PBEsol on r²SCAN+rVV10 geometries predicts that a rutile TiO₂ supercell (8 formula units) with 1 Lu and 1 Ta substituting for Ti atoms (lowest arrangement found, stress-free, space group Cm, the ideal rutile cell's axes a ≤ b) (remark: this method missed its lab check) has a clamped-ion permittivity ε∞,a of 6.38, an ε^∞_bb of 6.38 and a c-axis electronic dielectric constant of 7.38.
DFT (LDA) gives TiO₂ in the rutile structure with Zn on 1 of the Ti sites and F on 2 of the O sites in 8 formula units (lowest arrangement found, stress-free, space group C2/m, the ideal rutile cell's axes a ≤ b) (remark: the same calculation in PBEsol on the r2SCAN+rVV10 structure missed its lab check) a clamped-ion permittivity ε∞,a of 6.27, an ε^∞_bb of 6.27 and a c-axis electronic dielectric constant of 7.45.
DFT (LDA) predicts that anatase-type TiO₂ with Ti-site co-doping by 1 Al and 1 Sb per 16 formula units (lowest arrangement found, stress-free, space group Pmm2, the ideal anatase cell's axes a ≤ b) (remark: the same calculation in PBEsol on the r2SCAN+rVV10 structure missed its lab check) has a clamped-ion permittivity ε∞,a of 6.39, an ε^∞_bb of 6.35 and a c-axis electronic dielectric constant of 5.89.
DFT (PBEsol) predicts that rutile-structured TiO₂ with 1 aluminum substituted for titanium and 1 interstitially incorporated hydrogen per 8 formula units (lowest arrangement found, (110) film clamped to the lattice of SnO2, space group P1, the ideal rutile cell's axes a ≤ b) (remark: the same calculation in PBEsol on the r2SCAN+rVV10 structure missed its lab check) has a clamped-ion permittivity ε∞,a of 6.07, an ε^∞_bb of 5.90 and a c-axis electronic dielectric constant of 6.26.
DFT (PBEsol) gives anatase TiO2 with 1 Sn for Ti in 8 formula units ((101) film at 0% biaxial strain, space group P-42m, the ideal anatase cell's axes) (remark: the same calculation in PBEsol on the r2SCAN+rVV10 structure missed its lab check) a clamped-ion permittivity ε∞,a of 6.38, an ε^∞_bb of 6.38 and a c-axis electronic dielectric constant of 5.94.
DFT (LDA) predicts that a SrO/BaO superlattice (rock salt, (001) orientation) (3 and 1 cation planes in turn, stress-free, space group P4/mmm, pseudocubic axes a ≤ b) (remark: the same calculation in PBEsol on the r2SCAN+rVV10 structure missed its lab check) has a clamped-ion permittivity ε∞,a of 3.99, an ε^∞_bb of 3.99 and a c-axis electronic dielectric constant of 3.98.
PBEsol on r²SCAN+rVV10 geometries predicts that a perovskite cell of 8 SrTiO₃ units with 2 of its titanium atoms replaced by hafnium (one quasi-random cell, stress-free, space group Cc, pseudocubic axes a ≤ b ≤ c) (remark: this method missed its lab check; functionals give different space groups) has a clamped-ion permittivity ε∞,a of 5.65, an ε^∞_bb of 5.65 and a c-axis electronic dielectric constant of 5.36.
DFT (PBEsol) predicts that rutile TiO2 with 1 Zn for Ti and 1 O vacancy in 8 formula units (lowest arrangement found, stress-free, space group Cm, the ideal rutile cell's axes a ≤ b) (remark: the same calculation in PBEsol on the r2SCAN+rVV10 structure missed its lab check) has a clamped-ion permittivity ε∞,a of 6.26, an ε^∞_bb of 6.26 and a c-axis electronic dielectric constant of 7.06.
DFT (LDA) gives a CaTiO₃-based perovskite alloy with 2 La on the Ca sublattice and 2 Al on the Ti sublattice per 8 formula units (one quasi-random cell, stress-free, space group P1, pseudocubic axes a ≤ b ≤ c) (remark: the same calculation in PBEsol on the r2SCAN+rVV10 structure missed its lab check) a clamped-ion permittivity ε∞,a of 5.66, an ε^∞_bb of 5.66 and a c-axis electronic dielectric constant of 5.78.
DFT (PBEsol) predicts that SrHfO₃ perovskite (1 Mg_Hf + 1 O vacancy per 8 f.u.) (lowest arrangement found, stress-free, space group P1, pseudocubic axes a ≤ b ≤ c) (remark: the same calculation in PBEsol on the r2SCAN+rVV10 structure missed its lab check) has a clamped-ion permittivity ε∞,a of 4.28, an ε^∞_bb of 4.31 and a c-axis electronic dielectric constant of 4.30.
DFT (LDA) predicts that rutile-phase TiO₂ containing 2 Al in place of Ti and 1 vacant O site per 16 formula units (lowest arrangement found, stress-free, space group Fmm2, the ideal rutile cell's axes a ≤ b) (remark: the same calculation in PBEsol on the r2SCAN+rVV10 structure missed its lab check) has a clamped-ion permittivity ε∞,a of 6.27, an ε^∞_bb of 6.27 and a c-axis electronic dielectric constant of 7.71.
PBEsol on r²SCAN+rVV10 geometries predicts that a perovskite cell of 4 SrTiO₃ units with 1 of its titanium atoms replaced by zirconium ((001) film at -2% biaxial strain, space group P4, pseudocubic axes a ≤ b) (remark: this method missed its lab check; for one orientation of the dopants) has a clamped-ion permittivity ε∞,a of 5.74, an ε^∞_bb of 5.74 and a c-axis electronic dielectric constant of 5.42.
DFT (LDA) predicts that Ruddlesden-Popper Ba3Ti2O7 ((001) film at -2% biaxial strain, space group I4/mmm, the ideal Ruddlesden-Popper cell's axes a ≤ b) (remark: the same calculation in PBEsol on the r2SCAN+rVV10 structure missed its lab check) has a clamped-ion permittivity ε∞,a of 5.89, an ε^∞_bb of 5.89 and a c-axis electronic dielectric constant of 5.45.
DFT (PBEsol) predicts that rutile TiO2 with 1 Al for Ti and 1 Ta for Ti in 8 formula units (lowest arrangement found, (110) film clamped to the lattice of MoO2, space group Cm, the ideal rutile cell's axes a ≤ b) (remark: the same calculation in PBEsol on the r2SCAN+rVV10 structure missed its lab check; for one orientation of the dopants) has a clamped-ion permittivity ε∞,a of 5.97, an ε^∞_bb of 5.97 and a c-axis electronic dielectric constant of 7.24.
DFT (PBEsol) predicts that perovskite-phase SrTiO₃ ((001) film clamped to the lattice of SrMoO3, space group Ima2, pseudocubic axes a ≤ b) (remark: the same calculation in PBEsol on the r2SCAN+rVV10 structure missed its lab check) has a clamped-ion permittivity ε∞,a of 5.78, an ε^∞_bb of 5.78 and a c-axis electronic dielectric constant of 6.12.
DFT (LDA) predicts that a rutile TiO₂ supercell (8 formula units) with 1 Al and 1 Ta substituting for Ti atoms (lowest arrangement found, (001) film at 0% biaxial strain, space group Cm, the ideal rutile cell's axes a ≤ b) (remark: the same calculation in PBEsol on the r2SCAN+rVV10 structure missed its lab check) has a clamped-ion permittivity ε∞,a of 6.56, an ε^∞_bb of 6.56 and a c-axis electronic dielectric constant of 7.56.
DFT (PBEsol) predicts that Ruddlesden-Popper Sr3Ti2O7 ((001) film at -3% biaxial strain, space group Ccce, the ideal Ruddlesden-Popper cell's axes a ≤ b) (remark: the same calculation in PBEsol on the r2SCAN+rVV10 structure missed its lab check) has a clamped-ion permittivity ε∞,a of 5.62, an ε^∞_bb of 5.62 and a c-axis electronic dielectric constant of 5.20.
PBEsol on r²SCAN+rVV10 geometries predicts that a perovskite superlattice with SrTiO₃ and BaTiO₃ layered parallel to the (110) plane (1 and 1 cation planes in turn, stress-free, space group Pm, pseudocubic axes a ≤ b) (remark: this method missed its lab check) has a clamped-ion permittivity ε∞,a of 6.03, an ε^∞_bb of 6.03 and a c-axis electronic dielectric constant of 6.26.
DFT (LDA) predicts that perovskite-phase PbTiO₃ ((001) film at +1% biaxial strain, space group Amm2, pseudocubic axes a ≤ b) (remark: the same calculation in PBEsol on the r2SCAN+rVV10 structure missed its lab check) has a clamped-ion permittivity ε∞,a of 7.47, an ε^∞_bb of 7.47 and a c-axis electronic dielectric constant of 7.84.
PBEsol on r²SCAN+rVV10 geometries predicts that a superlattice of alternating rutile TiO₂ and SnO₂ layers in the (110) orientation (3 and 1 cation planes in turn, stress-free, space group P1, the ideal rutile cell's axes a ≤ b) (remark: this method missed its lab check; the rutile cell can't hold a distortion that may lower it) has a clamped-ion permittivity ε∞,a of 6.06, an ε^∞_bb of 6.01 and a c-axis electronic dielectric constant of 7.42.
PBEsol on r²SCAN+rVV10 geometries gives rutile-phase TiO₂ containing 2 Lu in place of Ti and 1 vacant O site per 8 formula units (lowest arrangement found, stress-free, space group Imm2, the ideal rutile cell's axes a ≤ b) (remark: this method missed its lab check) a clamped-ion permittivity ε∞,a of 5.45, an ε^∞_bb of 5.45 and a c-axis electronic dielectric constant of 6.00.
PBEsol on r²SCAN+rVV10 geometries predicts that Ruddlesden-Popper Sr3Sn2O7 (stress-free, space group Cmc21, the ideal Ruddlesden-Popper cell's axes a ≤ b) (remark: this method missed its lab check) has a clamped-ion permittivity ε∞,a of 4.15, an ε^∞_bb of 4.15 and a c-axis electronic dielectric constant of 4.14.
DFT (PBEsol) predicts that a superlattice of alternating rutile TiO₂ and SnO₂ layers in the (100) orientation (1 and 1 cation planes in turn, stress-free, space group Cmm2, the ideal rutile cell's axes) (remark: the same calculation in PBEsol on the r2SCAN+rVV10 structure missed its lab check) has a clamped-ion permittivity ε∞,a of 5.31, an ε^∞_bb of 5.31 and a c-axis electronic dielectric constant of 6.13.
DFT (PBEsol) predicts that an anatase TiO₂/SiO₂ (001) superlattice (3 and 1 cation planes in turn, stress-free, space group C2, the ideal anatase cell's axes a ≤ b) (remark: the same calculation in PBEsol on the r2SCAN+rVV10 structure missed its lab check) has a clamped-ion permittivity ε∞,a of 5.79, an ε^∞_bb of 5.79 and a c-axis electronic dielectric constant of 5.61.
DFT (PBEsol) predicts that anatase-structured TiO₂ ((001) film at -0.5% biaxial strain, space group I41/amd, the ideal anatase cell's axes a ≤ b) (remark: the same calculation in PBEsol on the r2SCAN+rVV10 structure missed its lab check) has a clamped-ion permittivity ε∞,a of 6.85, an ε^∞_bb of 6.85 and a c-axis electronic dielectric constant of 6.24.
DFT (LDA) predicts that TiO₂ (rutile phase, 8-f.u. supercell, 5 Ti replaced with Ge) (one quasi-random cell, stress-free, space group Immm, the ideal rutile cell's axes a ≤ b) (remark: the same calculation in PBEsol on the r2SCAN+rVV10 structure missed its lab check) has a clamped-ion permittivity ε∞,a of 5.31, an ε^∞_bb of 5.31 and a c-axis electronic dielectric constant of 6.07.
DFT (PBEsol) gives rock-salt MgO with 1 Be for Mg in 16 formula units ((111) film at 0% biaxial strain, space group R3m, pseudocubic axes a ≤ b ≤ c) (remark: the same calculation in PBEsol on the r2SCAN+rVV10 structure missed its lab check) a clamped-ion permittivity ε∞,a of 3.20, an ε^∞_bb of 3.20 and a c-axis electronic dielectric constant of 3.20.
DFT (LDA) gives perovskite KTaO3 ((001) film at -2% biaxial strain, space group P4mm, pseudocubic axes a ≤ b) (remark: the same calculation in PBEsol on the r2SCAN+rVV10 structure missed its lab check) a clamped-ion permittivity ε∞,a of 5.34, an ε^∞_bb of 5.34 and a c-axis electronic dielectric constant of 5.01.
DFT (PBEsol) predicts that a perovskite cell of 4 SrTiO₃ units with 1 of its strontium atoms replaced by barium ((111) film at -2% biaxial strain, space group Pm, pseudocubic axes a ≤ b ≤ c) (remark: the same calculation in PBEsol on the r2SCAN+rVV10 structure missed its lab check; for one orientation of the dopants) has a clamped-ion permittivity ε∞,a of 6.29, an ε^∞_bb of 6.28 and a c-axis electronic dielectric constant of 6.28.
PBEsol on r²SCAN+rVV10 geometries predicts that TiO₂ (rutile phase, 8-f.u. supercell, 1 Ti replaced with Si) ((110) film clamped to the lattice of RuO2, space group P1, the ideal rutile cell's axes a ≤ b) (remark: this method missed its lab check; for one orientation of the dopants) has a clamped-ion permittivity ε∞,a of 7.01, an ε^∞_bb of 7.03 and a c-axis electronic dielectric constant of 7.84.
DFT (LDA) predicts that perovskite SrTiO3 with 1 Hf for Ti in 4 formula units ((111) film at 0% biaxial strain, space group P1, pseudocubic axes a ≤ b ≤ c) (remark: the same calculation in PBEsol on the r2SCAN+rVV10 structure missed its lab check; for one orientation of the dopants) has a clamped-ion permittivity ε∞,a of 5.69, an ε^∞_bb of 5.68 and a c-axis electronic dielectric constant of 5.57.
PBEsol on r²SCAN+rVV10 geometries predicts that a perovskite cell of 8 CaTiO₃ units with 1 of its titanium atoms replaced by hafnium (stress-free, space group P1, pseudocubic axes a ≤ b ≤ c) (remark: this method missed its lab check) has a clamped-ion permittivity ε∞,a of 5.90, an ε^∞_bb of 5.91 and a c-axis electronic dielectric constant of 5.87.